Simulation summary

crystal; space group; system; theory; conduction band minimum below the vacuum level [eV]
CaAs2; Pnma; (010) surface, 9.4 Å film; GGA-PBEsol; 3.41
(100)-oriented monoclinic CsSbF4 surface; C2; 15.1 Å film; r2SCAN+D3(BJ)-ATM; 2.21
(010)-oriented orthorhombic TaYN2O surface; Pmc21; 18.4 Å film; r²SCAN; 2.65
sodium indium bromide (Na4InBr5); -; (100)-oriented film, about 14 Å thick ({310} on the underlying cubic axes), with Ag for the outermost Na; GGA-PBEsol; 3.47